First-principles data

Compound	Case	Theory	Remark	Core-level In 3d binding-energy shift (relative to its element's mean in the defect-free film) [eV]
amorphous InGaZnO<sub>4</sub> with a low mass density of 4.75 g cm⁻³	In atom (with a share of the trapped electrons; neighbours O at 2.21, 2.24 and 2.26 Å; nearest metal Zn at 2.76 Å; 3.15 Å from the defect) at interstitial H (charge -1; as a hydroxyl; nearest metals In at 2.6 Å, Zn at 2.7 Å, In at 2.7 Å, Ga at 3.0 Å and Ga at 3.1 Å)	LAK ΔSCF on r2SCAN geometries	not checked against measurements; a learned potential made the glass; metals trap two of the electrons, and in HSE06 such forms are almost never as stable as charge +1; without the cell's charged background, about 0.2 eV higher per unit of positive charge	0.08